## WTiMo2Te8 (Pm), +1.5% biaxial strain in the (010) plane
PBE+D3(BJ) results
cell parameter a: 6.509 Å
b lattice parameter: 3.426 Å
cell length c: 13.31 Å
density: 8.103 g/cm^3
average distance from each atom to its closest neighbor: 2.736 Å
shortest Ti–X distance (X in the first shell): 2.721 Å

## InBiAsSb (R3m)
WC results
remark: doubtful
avg. Fermi velocity vF: 9.560 10⁵ m/s

## SnGe₇Si₄ (P3m1)
GFN1-xTB (tight binding) results
average volume per atom: 24.1 Å3/atom

## AuGd₂Sb₄ (P4̄m2)
SevenNet-0 (machine-learned potential) results
bulk modulus B: 65 GPa

## WMo₃S₈ (Imm2), +0.75% [001] uniaxial strain
PBE+D3(BJ) results
cell parameter a: 3.145 Å
b lattice parameter: 24.14 Å
cell length c: 5.497 Å
density: 5.795 g/cm^3
average distance from each atom to its closest neighbor: 2.401 Å
shortest S–X distance (X in the first shell): 2.399 Å

## MoVSe₄ (P6̄m2)
PBE+D3(BJ) results
calculated Eg: 0.00 eV

## PbSnBa₂O₆ (P4/mmm)
r2SCAN results
remark: doubtful
density of states N(E) averaged over approximately EF ± 0.2 eV: 0.026 states/eV per atom

## Al₂GaBiSb₄ (P4̄m2), lattice fixed to that of InGaAl₂Sb₄
HSE06 results
calculated Eg: 0.41 eV

## Au₂AgN (P4/mmm)
PW91 results
average volume per atom: 20.1 Å3/atom

## Al₄YTb (P6/mmm)
PBEsol results
average volume per atom: 20.4 Å3/atom

## TiNb₂HfO₈ (Pm)
PBEsol results
enthalpy of formation: -2.99 eV atom⁻¹

## GeP, isolated sheet, biaxial strain ε∥ = +1.2%
PW91 results
calculated minimum direct band gap: 1.827 eV

## rock salt TaC (Fm3̄m)
r2SCAN results
enthalpy of formation: -0.73 eV atom⁻¹
observed: formation enthalpy = -34 kcal/mol (cubic face-centered)

## MoS2, sheet, -1% uniaxial strain along a shortest lattice vector
r2SCAN results
ionization potential (IP): 6.13 eV

## Ge5Si7 (P3m1), -2% uniaxial strain along [1-100]
PBEsol results
average volume per atom: 21.0 Å3/atom

## KAlF4 (I-4m2)
PET-MAD-S 1.6+D3(BJ) (machine-learned potential) results
enthalpy of formation: -3.55 eV atom⁻¹

## MoBaS₃ (P6₃/mmc)
PET-OMat-S (machine-learned potential) results
elastic stiffness coefficient c44: 8.71 GPa
νH: 0.346
polycrystalline longitudinal sound velocity: 3.900 km s⁻¹
transverse elastic wave velocity in the polycrystal: 1.895 km s⁻¹
θD from the mean sound velocity: 221.8 K

## Cd3Hg3S4Se2 (Cm)
SevenNet-0 (machine-learned potential) results
lowest ω_opt(Γ) (< 0 if imaginary): 18.91 cm-1

## Mo₃WO₁₂ (Pm), under biaxial strain of +1.5% in the (001) plane
rev-vdW-DF2 results
cell parameter a: 3.927 Å
b lattice parameter: 3.777 Å
cell length c: 13.86 Å
density: 5.363 g/cm^3
average distance from each atom to its closest neighbor: 1.782 Å
shortest W–X distance (X in the first shell): 1.712 Å

## LiOH (P2₁/m)
LDA results
mean clamped-ion dielectric constant: 2.724
directionally averaged long-wavelength refractive index: 1.651
observed: LiOH (P4/nmm): refractive index = 1.464

## AuHf₂ (I4/mmm), under biaxial strain of +1.5% in the (001) plane
PBEsol results
lowest ω_opt(Γ) (< 0 if imaginary): 78.78 cm-1

## Al₃Ga₄InSb₈ (R3m), under biaxial strain of +1.2% in the (101̄0) plane
PBEsol results
average volume per atom: 30.1 Å3/atom

## Sr2ZrHfO6 (Amm2)
r2SCAN results
calculated minimum direct band gap: 4.291 eV

## Ba (Im-3m)
rSCAN results
density of states N(E) averaged over approximately EF ± 0.2 eV: 1.232 states/eV per atom
avg. Fermi velocity vF: 3.861 10⁵ m/s